Computed values

* a-GaZnO (Ga:Zn = 2:1), Ga atom (neighbours O at 1.82, 1.83 and 1.86 Å; H at 1.60 Å; nearest metal Ga at 2.95 Å; 1.6 Å from the defect) at an O vacancy holding two H (charge 0; as two H on metals; the missing O was bonded to 2 Ga and 1 Zn; nearest metals Ga at 1.7 Å, Ga at 1.9 Å, Zn at 2.0 Å, Zn at 3.0 Å and Ga at 3.1 Å): LAK ΔSCF on r²SCAN geometries (remark: not checked against measurements; a learned potential made the glass) core-level Ga 2p binding-energy shift (relative to its element's mean in the defect-free film) -0.04 eV
* amorphous In-Ga oxide (In:Ga = 1:5), Ga atom (neighbours O at 1.94, 1.94, 1.97, 2.00 and 2.26 Å; H at 1.65 Å; nearest metal Ga at 2.89 Å; 1.65 Å from the defect) at interstitial H (charge -1; as H on metal; nearest metals Ga at 1.6 Å, Ga at 1.7 Å, Ga at 2.7 Å, Ga at 3.1 Å and Ga at 3.1 Å): LAK ΔSCF on r²SCAN geometries (remark: not checked against measurements; a learned potential made the glass; usually not the lowest form at this charge; without the cell's charged background, about 0.2 eV higher per unit of positive charge) core-level Ga 2p binding-energy shift (relative to its element's mean in the defect-free film) -0.38 eV
* amorphous mixed oxide of indium, gallium and zinc in the atomic proportions 1:4:1, Ga atom (with a share of the trapped electrons; neighbours O at 1.93, 1.95 and 2.14 Å; H at 1.80 Å; nearest metal Ga at 2.47 Å; 1.28 Å from the defect) at an O vacancy holding one H (charge -1; as H on metal; the missing O was bonded to 2 Ga and 1 Zn; nearest metals Ga at 1.3 Å, Ga at 1.7 Å, Zn at 2.1 Å, Ga at 3.0 Å and Ga at 3.5 Å): HSE06 ΔSCF on r²SCAN geometries (remark: not checked against measurements; a learned potential made the glass; metals trap two of the electrons, and in HSE06 such forms are almost never as stable as charge +1; without the cell's charged background, about 0.2 eV higher per unit of positive charge) core-level Ga 2p binding-energy shift (relative to its element's mean in the defect-free film) -0.51 eV
* a-GaZnO (Ga:Zn = 5:1), Ga atom (neighbours O at 1.81, 1.85 and 1.85 Å; H at 1.62 Å; nearest metal Ga at 3.09 Å; 1.62 Å from the defect) at an O vacancy holding two H (charge 0; as two H on metals; the missing O was bonded to 3 Ga; nearest metals Ga at 1.8 Å, Ga at 2.1 Å, Ga at 2.2 Å, Ga at 3.1 Å and Zn at 3.4 Å): r²SCAN ΔSCF (remark: not checked against measurements; a learned potential made the glass) core-level Ga 2p binding-energy shift (relative to its element's mean in the defect-free film) -0.24 eV